Within binary-encounter-Bethe (BEB) theory on Hartree-Fock orbitals with an ωB97M-V threshold, gaseous SiMe2(tBu) (name: (tert-butyl)dimethylsilicon) (remark: not checked against measurements) is found to have an electron-impact total ionization cross section (TICS) at 8 eV of 0.241 Å², an electron-impact total ionization cross section (TICS) at 10 eV of 0.672 Å², an electron-impact total ionization cross section (TICS) at 12 eV of 1.22 Å², an electron-impact total ionization cross section (TICS) at 15 eV of 2.79 Å², an electron-impact total ionization cross section (TICS) at 20 eV of 7.34 Å² and an electron-impact total ionization cross section (TICS) at 30 eV of 13.9 Å².